DFT results

formula, space group, case, method, surface energy [J/m²]
YNiGa2, Cmcm, "(010) surface, ending in Y over 2 Ga", DFT-r2SCAN, 1.29
tetragonal Ba₂ScO₃F(100), "I4mm, #107", "outermost layer Ba₂ScO₃F, subsurface Ba₂ScO₃F", DFT-r2SCAN, 0.86